First-principles data

wurtzite zinc(II) oxide (P6_3mc), N-Ag pair (NO–AgZn), charge 0, spin 1, about C1 symmetry, nucleus: Zn with 3 O at 1.95 to 1.98 Å and 1 N at 1.98 Å, 1.98 Å from the atom with the most spin by PBEsol on HSE06 geometries (remark: the ground state is unsure; the sign means little, as η is near 1) => quadrupole coupling constant of ⁶⁷Zn 5.42 MHz